Within r²SCAN+rVV10, the band of the In-O stretch of OH bonded to Ga and In (mixed with the Ga-O stretch of OH bonded to Ga and In; one mode per cell) at the reacting site before the step O-H* + O-AlMe2* → (O)2AlMe* + CH4 (earlier: AlMe3 monomer binds at O-H and loses Me as CH4) on a-InGaZnO4 (6.9 OH/nm²) (A_cell = 1.2 nm²) (remark: one small patch, and a learned potential made the glass; noisy force constants; less sure, as it couples to atoms that were held) is found to have a participation of the named motion in the band of 56 %.